DFT results

compound & system & theory & remark & stable charge state across the 4H-SiC band gap [e] \\
\hline
a C dangling bond (backed by three Si, a C adatom on the hollow site) with added H near the interface of SiO2 on the polar faces of 4H-SiC (model 3) & 0.4 Å into the amorphous SiO2 from interface 1, the Si face, (0001), of 4H-SiC against SiO2 & TASK & one site in one model; shallow levels aren't counted; a lower structure may be missing & 0.00 \\